Computed values

r2SCAN+rVV10//rev-vdW-DF2 run on elementary step cyclo[CH(CH₂CH₃)CH₂CH₂CH₂CH₂]_ads → cyclo[C(CH₂CH₃)CH₂CH₂CH₂CH₂]_ads + H_ads at the Si-terminated CoSi₂(111) surface (remark: not checked against measurements) finished: energy change of the surface reaction, each species adsorbed on its own = -0.16 eV
rev-vdW-DF2 run on Mo(321) surface reaction step MoO₂Br₂(s) + BH₂(s) → MoO₂Br(s) + BH₂Br(s), with (s) denoting an adsorbed surface species (remark: this method puts whole depositions too far uphill) finished: energy change of the surface reaction, each species adsorbed on its own = 0.90 eV
rev-vdW-DF2 run on *CH₂CHCHCH₂O → *CH₂CHCHCHO + *H over Ir(211) (remark: not checked against measurements) finished: energy change of the surface reaction, each species adsorbed on its own = -0.67 eV
rev-vdW-DF2 run on *CH₃C(CH)OH → *CH₂C(CH)OH + *H over Ru(101̄1) (remark: not checked against measurements) finished: energy change of the surface reaction, each species adsorbed on its own = -0.39 eV